[hybrid DFT (HSE06)] Ni7Au2 (space group P-31m, no. 162), nickel-site platinum (next to 6 Au and 6 Ni), 1 in 21 (remark: doubtful): cell spin magnetic moment = 18.02 Bohr magnetons
[SevenNet-0 (machine-learned potential)] Ag4Cu3Pd3 (space group Cmmm, no. 65) (remark: doubtful: the cell and its end members may not have kept one structure): energy of mixing ΔE_mix (reference states: Ag2Cu3 and Ag2Pd3, both in space group I4/mmm) = -53.18 meV/atom
[hybrid DFT (HSE06)] SrSn2Se3 (space group P-3m1), As substituting for Se (next to 6 Sn), 1 in 12 (remark: doubtful: it includes the strain energy of another functional's geometry): substitution energy E_sub = 1.5 eV
[DFT (r2SCAN)] Hf5ZrN5 (space group C2/m, no. 12): average DOS within approximately ±0.4 eV of the Fermi level = 0.345 states/eV per atom
[DFT (r2SCAN)] Ba2In3Bi2 (space group C2/m), (100) surface, 11.5 Å film: average DOS within approximately ±0.2 eV of the Fermi level = 0.497 states/eV per atom
[optB88-vdW] Y2RuPt3Ga4 (space group P-4m2), neutral Y interstitial, 30-atom cell: average DOS within approximately ±0.4 eV of the Fermi level = 0.452 states/eV per atom
[GLLB-SC] ordered Mg0.4Cd0.4Hg0.2Se0.2Te0.8 (space group C2, no. 5): hole effective mass (harmonic mean over directions) = 0.349 m_0
[DFT (r2SCAN)] PbSn2HgTe4 (space group P2/m, no. 10), neutral lead on the mercury site, 32-atom cell, from the pure elements: ΔEf = -0.9 eV
[DFT (r2SCAN)] D024 ZrPt3(0001) surface, 20.8 Å film: computed band-gap energy = 0.0 eV
[DFT (LDA)] Mg9LaGa3 (space group P-1, no. 2), magnesium-site silver (12-fold site), 1 in 18: average DOS within approximately ±0.4 eV of the Fermi level = 0.358 states/eV per atom
[revTPSS] MoSi7C8 (space group P3m1, no. 156) (remark: doubtful: it includes the strain energy of another functional's geometry): formation energy = -0.2 eV atom⁻¹
[hybrid DFT (HSE06)] ZrPtSi (space group P63mc), (10-10) surface, 14.6 Å film: E_vac − EF = 4.9 eV
[hybrid DFT (HSE06)] PtAgCu5Al (space group R3m) (remark: doubtful: it includes the strain energy of another functional's geometry): formation energy = -0.1 eV atom⁻¹
[HSE12] NbW2Mo(110) surface (space group F-43m, no. 216), 11.2 Å film (remark: doubtful): average DOS within approximately ±0.2 eV of the Fermi level = 0.454 states/eV per atom
[DFT (PBEsol)] VCoPtPd (space group I-4m2, no. 119) (remark: doubtful): average DOS within approximately ±0.2 eV of the Fermi level = 0.995 states/eV per atom, average band velocity magnitude at EF = 2.568 10⁵ m/s, near-EF spin polarization = -44.17 %, G_VRH = 91.86 GPa, Hill Young's modulus EH = 243.4 GPa, C11 = 282.8 GPa
[HSE12] NaSeAsS (space group Cc), neutral As vacancy, 32-atom cell: computed widest gap in the density of states around EF = 1.271 eV, computed occupied-unoccupied gap = 1.271 eV, cell spin magnetic moment = 1 Bohr magnetons, highest spin magnetic moment among all atomic sites = 0.288 Bohr magnetons